Computed values

Formula, Space group, System, Theory, Remark, Result
Bi2Ti6N, "P-3m1, trigonal", "neutral O_{i}, relative to the pure elements, supercell of 27 atoms", MACE-MPA-0 (machine-learned potential), -, E_form -3.99 eV
Al2CoTa, "P4/mmm, tetragonal", -, PBEsol, without LO-TO splitting, top zone-centre optical mode 388 1/cm
barium platinate, "P63mc, hexagonal", -, PBEsol, doubtful, hole conductivity effective mass (directional harmonic mean) 2.581 mₑ
CuBa2F6, "Cmce, orthorhombic", -, DSH, -, computed E_LUMO − E_HOMO 9.621 eV; largest local magnetic moment (spin contribution) 0.907 μ_B
Pt4Rh3Cr2, "C2/m, monoclinic", -, r2SCAN+rVV10, not the ground state; doubtful, net magnetic moment μ 0.41 μB/atom
AlCu2Pd, "F-43m, cubic", "(110) surface, 6.3 Å thin film", vdW-DF-cx, doubtful, density of states N(E) averaged over approximately EF ± 0.2 eV 0.438 states/eV per atom
NbPdGa, I4mm, "(110) surface, 6.1 Å film", PBEsol, -, work function 4.33 eV
HgZn3O4, Pmn21, "Al substituting for Hg, 1 in 4", r2SCAN, -, substitutional energy -6.23 eV